Ta2WC3 (I4/mmm) by MACE-MPA-0 (machine-learned potential) → enthalpy of formation -0.38 eV/atom
Au2Cu2Sn (P4/mbm), Sb-on-Sn substitution, 1 in 6 by SOGGA (remark: doubtful: it includes the strain energy of another functional's geometry) → substitution energy 0.45 eV
(10-10)-oriented HfIrIn surface (P-62m), 22.1 Å film by vdW-DF3-opt1 (remark: doubtful: it includes the strain energy of another functional's geometry) → surface energy 2.00 J m⁻²
CsZn2BO3Cl2 (R32) by PBEsol+D3 → atomic volume 22.0 Å³ per atom
(010)-oriented V4W5 surface (C2/m), 6.5 Å film by HSE03 → work function 4.95 eV
PdNb2S6 (C2/m), 2D form, 2 layers by rev-vdW-DF2 → work function 5.82 eV
TaSn3S7Se (P3m1), neutral Se on the Sn site (site 3 of 3), 36-atom cell by HSE06+D3(BJ) → density of electronic states g(E) within roughly 0.4 eV on either side of the Fermi level 0.152 states/eV per atom
Hf3Co4Ge2Si2 (Immm), neutral vacant Ge site, 33-atom cell, from the pure elements by PET-OMat-S (machine-learned potential) → defect formation enthalpy ΔH_f 2.75 eV
In3Ga2Al3As8 (Cm), neutral As on the Al site (site 2 of 3), 48-atom cell, from the pure elements by mBEEF (remark: doubtful: it includes the strain energy of another functional's geometry) → defect formation enthalpy ΔH_f 2.49 eV
CoPdNi2 (P-6m2), Cu substituting for Pd, 1 in 9 by r2SCAN+rVV10 → density of electronic states g(E) within roughly 0.4 eV on either side of the Fermi level 1.038 states/eV per atom, electron spin polarization in an energy window around E_F -68.16 %, maximum site-projected spin moment 2.091 Bohr magnetons
orthorhombic magnesium metasilicate perovskite, Fe-on-Mg substitution, 1 in 8 by HSE06 hybrid DFT → calculated largest energy gap near the Fermi level 4.139 eV, calculated occupied-unoccupied gap 4.139 eV, net spin magnetization integrated over the cell 4 Bohr magnetons, maximum site-projected spin moment 3.564 Bohr magnetons; vs measured: undoped MgSiO3 (enstatite, Pbca): band gap 8.8 eV (300 K, normal-incidence specular reflectance)
Ti2In3 (P4/m) by HSE06 hybrid DFT → density of electronic states g(E) within roughly 0.4 eV on either side of the Fermi level 0.443 states/eV per atom
HfTi2Te6 (P-31m), 2D form, 1 layer by HISS → work function 4.74 eV
Mo2W2PdPt7 (Pmm2) by GGA-PBEsol → atomic volume 14.9 Å³ per atom
1T-hafnium(IV) telluride (P-3m1), neutral vacant Hf site, 27-atom cell, Hf-rich by optB88-vdW (remark: doubtful: it includes the strain energy of another functional's geometry) → defect formation enthalpy ΔH_f 4.01 eV
gallium monoselenide, 2D form by SCAN → E_vac − E_CBM 3.79 eV